- orthorhombic NbTiB2 (Amm2): r²SCAN shear modulus G 198 GPa, Young's modulus E 468 GPa
- rhombohedral In2Zn3Te6 (R3): r2SCAN+rVV10 shear modulus G 19 GPa, Young's modulus E 50 GPa
- orthorhombic PdCa3 (Pnma): r²SCAN shear modulus G 14 GPa, Young's modulus E 36 GPa
- cubic Fe4MnSi3 (Im-3m): r²SCAN shear modulus G 176 GPa, Young's modulus E 433 GPa
- rhombohedral GaIrBa2 (R3m): r2SCAN+rVV10 shear modulus G 4 GPa, Young's modulus E 12 GPa
- orthorhombic Au9Pd2Sr3 (Immm): r²SCAN shear modulus G 23 GPa, Young's modulus E 63 GPa
- orthorhombic Co5Fe3 (Cmmm): r²SCAN shear modulus G 108 GPa, Young's modulus E 275 GPa
- Cd2FeSbO6 (P21/c): r²SCAN shear modulus G 81 GPa, Young's modulus E 213 GPa
- tetragonal AlIn4Zr5 (P4/mmm): r²SCAN shear modulus G 57 GPa, Young's modulus E 144 GPa
- tetragonal Ir2Sc3 (I4/mmm): r2SCAN+rVV10 shear modulus G 57 GPa, Young's modulus E 145 GPa
- orthorhombic Sn5Ag6Sr3 (Immm): r2SCAN+rVV10 shear modulus G 26 GPa, Young's modulus E 69 GPa
- rhombohedral Ir3S8 (R-3): PBEsol shear modulus G 85 GPa, Young's modulus E 206 GPa